{"compound": "non-crystalline In–Ga–Zn oxide with [In]:[Ga]:[Zn] = 2:3:1", "system": "Ga atom (with a share of the trapped electrons; neighbours O at 1.85, 1.95 and 2.01 Å; nearest metal In at 2.55 Å; 2.34 Å from the defect) at an O vacancy holding one H (charge -1; as H on metal; the missing O was bonded to 2 In, 1 Ga and 1 Zn; nearest metals In at 1.7 Å, Zn at 2.2 Å, Ga at 2.3 Å, In at 3.1 Å and Ga at 3.4 Å)", "method": "r2SCAN", "remark": "a learned potential made the glass; it may ionize in a larger cell; metals trap two of the electrons, and in HSE06 such forms are almost never as stable as charge +1", "gain of s electrons in the atom's sphere (relative to the same atom without the defect)": 0.13}
{"compound": "w-GaN with 8.33% P on the anion sublattice", "system": "Ga48P4N44 cell at its equilibrium lattice parameters", "method": "r2SCAN+rVV10", "effective coordination number of Ga": 3.8, "mean bond length of Ga [Å]": 1.965, "effective coordination number of N": 4.0, "mean bond length of N [Å]": 1.957, "effective coordination number of P": 4.0, "mean bond length of P [Å]": 2.247}
{"compound": "non-crystalline In–Ga–Zn oxide with [In]:[Ga]:[Zn] = 2:1:3", "system": "Zn atom (bonded to 4 O; 3.48 Å from the defect) at interstitial H (charge -1; as H on metal; nearest metals Zn at 1.5 Å, Zn at 1.8 Å, Zn at 1.9 Å, Zn at 2.9 Å and Zn at 3.4 Å)", "method": "HSE06 on r2SCAN geometries", "remark": "such values missed their lab check; a learned potential made the glass; usually not the lowest form at this charge; includes a lasting rearrangement of the glass", "quadrupole coupling C_Q of ⁶⁷Zn [MHz]": 26.1}
{"compound": "Ge(111):H, one H on each top Ge atom, after substituting F for 4.8 H per nm²", "system": "removal of one surface atom as GeF4(g), A = 1.25 nm² per surface cell", "method": "rev-vdW-DF2//r2SCAN+rVV10", "remark": "not checked against measurements; an upper bound", "removal energy (at the easiest site found, with any ligands taken from the surface) [eV]": 3.50}
{"compound": "Si3N4/GaN stack with interfaces on the polar GaN faces", "system": "N atom (bonded to 3 Si at 1.75 to 1.86 Å; 3.3 Å from the defect's centre; 2.8 Å into the amorphous Si3N4 from the interface at the N face (000-1) of GaN) at interstitial H (charge +1; 0.2 Å into the amorphous Si3N4 from the interface at the N face (000-1) of GaN) in a stack", "method": "PBEsol ΔSCF on HSE06 geometries", "remark": "atoms' shifts narrowly missed their lab check; one small model of the interface; includes this model's interface dipole", "core-level N 1s binding-energy shift (relative to the mean line inside the GaN without the defect) [eV]": 0.84, "initial-state part of the N 1s shift (relative to the mean line inside the GaN without the defect) [eV]": 0.25, "final-state (screening) part of the N 1s shift (relative to the mean line inside the GaN without the defect) [eV]": 0.59}
{"compound": "MgZnO2", "space_group": "#26", "system": "silver at the magnesium position (AgMg), atomically ordered alloy, growth limit most favourable to defect formation, silver and magnesium chemical potentials of 0 and -4.85 eV, respectively, measured from the elements", "method": "r2SCAN with HSE06 band edges", "remark": "the host itself is unstable; the chemical potentials are unsure; the defect may not keep this charge in a larger cell; not checked against measurements", "formation energy with Fermi level at valence band top (charge +2) [eV]": 1.34}
{"compound": "RhCl(PF3)2(ads) → Rh(PF3)2(ads) + Cl(ads) on Rh(111) at an Al precoverage of 11.4 nm⁻²", "system": "lateral cell area: 1.57 nm²", "method": "rev-vdW-DF2", "remark": "this method missed its lab check on clean surfaces' barriers; the surface itself rearranges; counts from the reactant's rearranged layer; the top may be too high, as its layer is in a higher form than the reactant's; the search may have missed a lower arrangement of the layer", "energy of the transition state relative to the gas-phase reactant [eV]": -4.43}
{"compound": "hydrogen interstitial (H_i) in a-In-Ga-Zn-O with In:Ga:Zn = 1:1:4", "system": "156-atom cell, configuration 5", "method": "HSE06 (relaxed in HSE06) + transition-state theory with r2SCAN prefactors", "remark": "a learned potential made the glass; the activation energy is too high, to judge by measurements", "log10 of the diffusivity's Arrhenius prefactor in cm²/s (charge +1, 100 to 400 °C)": -0.3}